{"formula": "YScFe4", "sg": "F-43m", "case": "V_Y^{0}, periodic cell with 24 atoms", "xc": "DFT (PBE)", "electronic density of states near the Fermi level (within about 0.4 eV) [states/eV per atom]": 1.015, "spin polarization around the Fermi energy [%]": -17.37, "total magnetic moment per cell [μ_B]": 22.29, "highest spin magnetic moment among all atomic sites [μ_B]": 1.823}